Computed values

According to HSE06, Va_Ta^{0} in HfTaV2Ge2 (space group P4mm, #99) (24-atom cell, μi = μi(pure element)) (remark: doubtful: it includes the strain energy of another functional's geometry) has a formation enthalpy of 3.2 eV.